{"compound": "WVC2", "space_group": "Pmm2", "method": "SCAN", "remark": "doubtful: it includes the strain energy of another functional's geometry", "ΔEf [eV/atom]": -0.10}
{"compound": "Hf3GeO8", "space_group": "Pmm2", "method": "r2SCAN", "remark": "doubtful: it includes the strain energy of another functional's geometry", "ΔEf [eV/atom]": -3.26}
{"compound": "TaSi3Ge4", "space_group": "P-43m", "method": "PBEsol", "ΔEf [eV/atom]": 0.43}
{"compound": "Si5GeP8", "space_group": "Pm", "method": "PBEsol", "ΔEf [eV/atom]": 0.03}
{"compound": "Cs2TlGaI3F3", "space_group": "R3m", "method": "PBE", "ΔEf [eV/atom]": -1.50}
{"compound": "lithium barium fluoride", "space_group": "Pm-3m", "method": "LDA", "ΔEf [eV/atom]": -3.75}
{"compound": "ScAlGa2N4", "space_group": "R3m", "method": "PBE", "ΔEf [eV/atom]": -0.73}
{"compound": "Cu3GeO4", "space_group": "Cm", "method": "vdW-DF-cx", "remark": "doubtful: it includes the strain energy of another functional's geometry", "ΔEf [eV/atom]": -0.71}